| Compound | Space group | System | Method | Remark | Surface energy γ [J/m^2] |
|---|---|---|---|---|---|
| AlWO4 | P-421m | (101) surface | r²SCAN+U | - | 1.42 |
| BeSiP₂ | Pna2₁, orthorhombic | (320) surface | r²SCAN+rVV10 | may be polar | 1.31 |
| BiAlTeO₆ | P312, trigonal | (0001) surface | DFT (r2SCAN) | may be polar | 2.36 |
| K₂Sr₁₄Ge₃Te₉ | P2, monoclinic | (100) surface | r²SCAN+rVV10 | perhaps lowered by a distortion | 0.68 |
| Hf₉W₄Se | P6₃/mmc, hexagonal | (101̄0) surface | DFT (r2SCAN) | - | 1.76 |
| CaThSb₂ | R3̄m, rhombohedral | (101̄4) surface | DFT (r2SCAN) | - | 0.55 |
| RhTe₂ | Pa3̄, cubic | (201) surface | r²SCAN+rVV10 | - | 0.79 |
| Nb₂WO₈ | Pmmn, orthorhombic | (001) surface | r²SCAN+rVV10 | - | 0.77 |
| ordered CsSr₀.₅Ca₀.₅I₃ | P2₁/c, monoclinic | (100) surface | DFT (r2SCAN) | - | 0.19 |
| Ti₂FeCo₃Sn₂ | Pn3̄m, cubic | (210) surface | DFT (r2SCAN) | - | 2.03 |
| Ho₃Ga₅ | Cmcm, orthorhombic | (310) surface | DFT (r2SCAN) | - | 1.26 |
| Li₃Nb₂WO₆ | P1̄, triclinic | (100) surface | DFT (r2SCAN) | may be polar | 1.95 |
| Fe₃Ga₂ | C2/m, monoclinic | (001) surface | DFT (r2SCAN) | - | 1.43 |
| Rb₂CaSiO₄ | Pca2₁, orthorhombic | (010) surface | DFT (r2SCAN) | - | 0.97 |
| Ga₅Al₃SiO₁₄ | Cm, monoclinic | (403̄) surface | DFT (r2SCAN) | may be polar | 1.44 |
| MoAs₂Se | P1̄, triclinic | (001) surface | DFT (r2SCAN) | - | 0.48 |
| Zn(OH)F | Pnma, orthorhombic | (111) surface | DFT (r2SCAN) | - | 0.60 |
| Cu₃AlSiSe₅ | Cc, monoclinic | (021) surface | DFT (r2SCAN) | - | 0.36 |
| β-Bi₂Ti₄O₁₁ | - | (010) surface | DFT (r2SCAN) | - | 0.77 |
| Ti₃Si | P6₃/mmc, hexagonal | (303̄1) surface | DFT (r2SCAN) | - | 2.06 |
| Ag2In2SiS6 | Cc | (110) surface | r²SCAN+rVV10 | may be polar | 0.57 |
| MnP-type ZrTe | Pnma, orthorhombic | (211) surface | DFT (r2SCAN) | - | 0.91 |
| Mn₆AlSi | P4/mmm, tetragonal | (113) surface | DFT (r2SCAN) | - | 1.99 |
| LaYO₃ | Cm, monoclinic | (401) surface | DFT (r2SCAN) | - | 0.98 |